compound  system  method  smallest C-O internuclear separation [Å]  r_max(C–O) [Å]  d_min(C-C) [Å]  longest C-C bond length [Å]  d(C-H) [Å]  d(O-H) [Å]
gaseous Hhfac  Hhfac: hexafluoroacetylacetone (enol), hfac: hexafluoroacetylacetonate  PBE0-D3(BJ)  1.230  1.30  1.360  1.54  1.08  1.00